According to r²SCAN+rVV10, h-boron nitride (P6$_3$/mmc) has an isochoric specific heat at 298 K of 0.783 J/(g K).

At the r2SCAN level, Pr$_4$C$_2$Cl$_5$ (Immm) shows a volume of 24 Å³/atom.